Computed values

At the AM05 level, V_Mg⁰ (site 2 of 4) in Mg₆ZnGa (space group Amm2) (32-atom supercell) shows a DOS within ~0.4 eV of E_F of 0.362 states/eV per atom. At the HISS level, Ti substituting for Hf in MgHfPd2 (space group Fm-3m) (1 in 8) shows a DOS within ~0.4 eV of E_F of 0.486 states/eV per atom. At the HSE06 level, As_N in MgZr₃N (space group Pm-3m) (1-in-8 replacement) shows a DOS within ~0.4 eV of E_F of 0.456 states/eV per atom. At the TPSS level, ε-TaN (space group P-62m) shows a DOS within ~0.4 eV of E_F of 0.115 states/eV per atom. At the r2SCAN level, Zn_Cd (site 2 of 3) in Cd₅HgO₆ (space group C2/m) (1-in-15 replacement) (remark: doubtful: the average over energy may be far from the value at the Fermi level itself, and can even change the other way) shows a DOS within ~0.4 eV of E_F of 0.247 states/eV per atom. At the optPBE-vdW level, Ti₂In (space group Cmcm) shows a DOS within ~0.4 eV of E_F of 1.157 states/eV per atom. According to r2SCAN, C_N (site 7 of 8) in Zn₃Al₂Si₃N₈ (space group Pm) (with 6.25% carbon) has a DOS within ~0.4 eV of E_F of 0.077 states/eV per atom. At the PBEsol level, In_Si (site 8 of 8) in Hf₃W₂Ti₃Si₈ (space group Pm) (1-in-16 replacement) (remark: doubtful: the cells may differ in a second way, such as a distortion that only some of them made, so their differences needn't come from the stated change) shows a DOS within ~0.4 eV of E_F of 0.479 states/eV per atom. According to r2SCAN, Ti_Al⁰ in Ti₂AlO (space group P6₃/mmc) (32-atom supercell) has a DOS within ~0.4 eV of E_F of 0.533 states/eV per atom. According to r2SCAN, GeCr2VSe6 (space group R3) has a DOS within ~0.4 eV of E_F of 0.307 states/eV per atom, a spin polarization near the Fermi level of 45.24 % and a maximum site-projected spin moment of 3.076 Bohr magnetons. At the SG4 level, AuAg₂Sn (space group I-4m2) shows a DOS within ~0.4 eV of E_F of 0.258 states/eV per atom. According to HISS, V_Co⁰ in SrCo₃B₂ (space group P6/mmm) (36-atom supercell) has a DOS within ~0.4 eV of E_F of 0.113 states/eV per atom. At the optB86b-vdW level, Zn_Fe in FeAl₃Si₂ (space group Pbcn) (with 25% zinc) shows a DOS within ~0.4 eV of E_F of 0.295 states/eV per atom. At the SOGGA level, Ta_Hf in Hf₂ZrIr₉ (space group P4/mmm) (1-in-4 replacement) shows a DOS within ~0.4 eV of E_F of 0.654 states/eV per atom. According to optB86b-vdW, Ti2CoPd (space group Cmmm) has a DOS within ~0.4 eV of E_F of 1.214 states/eV per atom. At the LDA level, La_Sr (site 2 of 2) in Sr₃Cu₄As₄ (space group P-3m1) (1-in-9 replacement) shows a DOS within ~0.4 eV of E_F of 0.362 states/eV per atom. At the r2SCAN level, Pd5Au3 (space group Cmmm) shows a DOS within ~0.4 eV of E_F of 1.094 states/eV per atom, a G_VRH of 41.83 GPa, an isotropic Young's modulus in the Voigt–Reuss–Hill (VRH) scheme of 116.2 GPa, a Hill-averaged Poisson ratio of 0.388, an aggregate compressional wave velocity V_P of 3.948 km s⁻¹ and a v_t (polycrystal) of 1.687 km s⁻¹. According to r2SCAN, TiNb2Cu (space group P4mm) has a DOS within ~0.4 eV of E_F of 0.978 states/eV per atom. According to HSE12s, Au_Pd (site 3 of 4) in Nb₂PtPd₉ (space group P4/mmm) (1-in-18 replacement) has a DOS within ~0.4 eV of E_F of 0.437 states/eV per atom. According to PBEsol, MgHf₁₂Al₃ (space group P4/mmm) has a DOS within ~0.4 eV of E_F of 0.782 states/eV per atom. According to vdW-DF-cx, Ru2Co3Cu5 (space group P-6m2) has a DOS within ~0.4 eV of E_F of 0.846 states/eV per atom, a spin polarization near the Fermi level of -11.27 % and a maximum site-projected spin moment of 1.181 Bohr magnetons. According to GFN1-xTB (tight binding), Ge2Si5C (space group Cm) has a DOS within ~0.4 eV of E_F of 0.077 states/eV per atom. According to r2SCAN+SOC, Fe_W (next to 7 Ta and 7 W) in Ta₇W₅ (space group Cmmm) (1-in-10 replacement) has a DOS within ~0.4 eV of E_F of 0.745 states/eV per atom. At the r2SCAN level, Sn_Al (8-fold site) in Pd₅Al₃ (space group Pbam) (1-in-12 replacement) shows a DOS within ~0.4 eV of E_F of 0.336 states/eV per atom.